Simulation summary

Q: What does HSE06 give for Cu3TaTe2S2 [Cmm2]?
A: The calculated lowest direct bandgap is 2.46 eV and the calculated band gap with SOC is 1.86 eV.

Task: estimate the r2SCAN result for Th3Co2Si3 [Cmcm].
Answer: mean atomic volume 20.4 A^3/atom

Task: estimate the r2SCAN+rVV10 result for Mg2Sn2As3P [C2].
Answer: minimum directional electron effective mass 0.11 m0, m*e along the heaviest axis 0.13 m0, vertical energy gap from the conduction band edge to the next band up 0.57 eV, closest approach in energy of the next band to the lowest conduction band in the vicinity of the CBM 0.50 eV, splitting between the spin-up and spin-down conduction band minima 0.00 eV and effective hole mass mh* along the direction of smallest mass 0.27 m0

Q: What does r2SCAN give for Sc5Ir4Ag [P4/mmm]?
A: The volumetric mass density is 10.62 g/cc, the energy relative to the most stable decomposition products is -3 meV per atom, the cohesion energy is 6.11 eV/atom and the DOS at the Fermi level is 0.27 per eV per atom.

Q: What does r2SCAN give for TiGeO3 [R-3]?
A: The m*_DOS,e is 7.80 m0, the hole density-of-states effective mass is 0.62 m0, the closest approach in energy of the next band to the lowest conduction band in the vicinity of the CBM is 0.12 eV, the minimum directional electron effective mass is 1.80 m0, the m*e along the heaviest axis is 2.26 m0 and the splitting between the spin-up and spin-down conduction band minima is 0.00 eV.

Q: What does r2SCAN give for LiSr3RuO6 [R-3c]?
A: The mean atomic volume is 13.5 A^3/atom.

Task: estimate the HSE06 result for Ag4Ta7VF48 [P1].
Answer: calculated E_gap 3.21 eV

Q: What does r2SCAN give for a (111) slab of PrNiSi2 [Cmcm] (spin polarization neglected)?
A: The surface energy is 1.44 J/m2.

Task: estimate the r2SCAN result for a (100) slab of Sr8Ga7 [P213] (remark: on (100), next to Ga and Sr).
Answer: N2 dissociated-state energy with the fragments next to each other (r2SCAN meta-GGA) -1.59 eV

Q: What does r2SCAN+rVV10 give for Ni2Se [Cmcm]?
A: The K0 is 51 GPa.

Q: What does r2SCAN+rVV10 give for NaTaSb2 [R-3m]?
A: The volumetric mass density is 7.65 g/cc, the energy relative to the most stable decomposition products is 154 meV per atom, the cohesion energy is 3.94 eV/atom and the DOS at the Fermi level is 0.36 per eV per atom.

Task: estimate the r2SCAN result for Ag2Ga2Se3S [C2].
Answer: lowest antisite pair formation energy 1.47 eV